{"formula": "cubic InP", "sg": "F-43m", "case": "antimony dopant on an indium site (SbIn), 1 × 10²⁰ cm⁻³ defects in the +1 charge state, 1 unpaired electron each, at 300 K in the relaxation time approximation, excluding scattering by free carriers", "xc": "r²SCAN + T-matrix and Boltzmann transport", "remark": "this method missed its lab check on dopants that give free carriers; the defect's scattering is probably a little low; leaves out scattering by the defect's spin or reorientation", "frequency below which phonons contribute 50% of κL [THz]": 1.7, "MFP below which phonons contribute 50% of the lattice thermal conductivity [nm]": 160}
{"formula": "one In atom on free-standing monolayer 1H-MoS2 with two S vacancies, one in each face and as close as they can be", "case": "where it lands", "xc": "r²SCAN+rVV10", "In Bader charge [e]": 0.56, "μ_In (Hirshfeld) [μ_B]": 0.00, "M_tot [μ_B]": 1, "shortest In-Mo distance [Å]": 3.38}
{"formula": "interstitial Be in amorphous Al2O3", "case": "q = +2 e, averaged over the simulation cells", "xc": "r2SCAN", "remark": "a learned potential made the glass", "Bader atomic charge of Be at the TS of the hop [e]": 1.76, "total magnetisation at the diffusion saddle point [μ_B]": 0, "minimum Be–neighbour separation at the saddle point of the migration path [Å]": 1.56, "distortion energy of the amorphous matrix at the saddle point for migration [eV]": 5.07}
{"formula": "reaction Ru(dmpd)* → Ru(CH3C(CH2)CC(CH2)CH3)* + H* on Ru(10-11)", "case": "dmpd: 2,4-dimethylpentadienyl", "xc": "harmonic transition-state theory on rev-vdW-DF2", "remark": "this method missed its lab check on barriers", "base-10 logarithm of the forward reaction rate constant in s⁻¹ at 200 °C": 6.4, "base-10 logarithm of the forward reaction rate constant in s⁻¹ at 300 °C": 7.6, "base-10 logarithm of the forward reaction rate constant in s⁻¹ at 400 °C": 8.5, "log₁₀(k_−1/s⁻¹), reverse step, per site with θ = 1 for each reacting adsorbate, T = 300 °C": 4.2}
{"formula": "SnS-type SnTe monolayer", "case": "at -2% strain along the zigzag axis with the other axis held, uniform polarization reversal at fixed lattice", "xc": "r²SCAN+rVV10", "remark": "not checked against measurements", "FE switching barrier height [meV per 4-atom cell]": 10.94}
{"formula": "NH2-functionalized (101) face of α-cristobalite SiO2 (4.9 groups/nm²)", "case": "loss peak (mostly the scissor of NH2 bonded to Si) in the infrared difference spectrum (after less before, reacting groups only, field normal to the surface, 20 cm-1 line width) of the step N-H* + SiMe3(NMe2) → N-SiMe3* + HNMe2, in-plane cell area of 1.6 nm²", "xc": "r²SCAN+rVV10", "remark": "not checked against measurements; one of several forms of this termination; the product may have lower forms", "infrared (IR) absorption intensity lost per simulation cell, as for one line of the same height [km/mol]": 35}
{"formula": "ZnSe", "sg": "F-43m", "case": "shear displacement of 1/2[1-10] across the (110) slip plane", "xc": "HSE06 on r²SCAN geometries", "remark": "not checked against measurements", "unstable stacking-fault energy, relaxed only along the normal [mJ/m²]": 969}
{"formula": "bixbyite In2O3", "case": "gold interstitial migration, path: the lowest for long-range travel, charge +3", "xc": "HSE06", "remark": "not checked against measurements", "diffusion barrier [eV]": 1.64, "migration volume ΔVm = ∂Em/∂P [Å³]": 1.1, "biaxial strain sensitivity of the activation energy for migration, (001) plane, tension positive, signed minimum over orientations [meV/%]": -70, "strain derivative of the migration barrier for biaxial strain in the (001) plane (tensile positive), maximum over orientations [meV/%]": 53, "smallest signed change in migration barrier per unit tensile strain over all orientations, uniaxial stress along [110] [meV/%]": -55, "maximum strain derivative of the migration barrier over orientations, uniaxial stress along [110] (tensile strain positive) [meV/%]": 90}